Crystal; Case; Theory; Remark; Result
low-cristobalite SiO2(101) with 4.9 single silanol groups per square nanometre; "reaction Hf-O-H* + InMe3 → Hf-O-InMe2* + CH4 (next cycle's ligand exchange; following O-H* + HfCl4 → O-HfCl3* + HCl and then O-HfCl3* + H2O → O-HfCl2(OH)* + HCl and then O-HfCl2(OH)* + H2O → O-HfCl(OH)2* + HCl and then O-HfCl(OH)2* + H2O → O-Hf(OH)3* + HCl; the grafted Hf is bonded to one O and one OH of the surface), 1.63 nm² cell"; rev-vdW-DF2//r2SCAN+rVV10; not checked against measurements; "ΔE_ads before reaction (negative if bound) -0.72 eV; reaction energy from separated reactants to separated products -1.42 eV; overall reaction energy at the best site found, separated reactants to separated products -1.55 eV; pre-desorption reaction energy, from separated reactants to adsorbed products -1.52 eV; desorption energy of the volatile product 0.09 eV"
Si(100)(2×1) with two F atoms per dimer (one on each Si); "etch step Cl2(g) → Cl (on a further Si) + Cl (on a further Si), with the surface's Si-Si parted (the first reaction of Cl2 near the Si-Si back bond of (*Si)SiF3; once the site has reacted with 2 F2), 1.18 nm² cell"; rev-vdW-DF2//r2SCAN+rVV10; not checked against measurements; "energy of adsorption before reaction (negative = favourable) -0.21 eV; ΔE (separated reactants → product) -3.41 eV"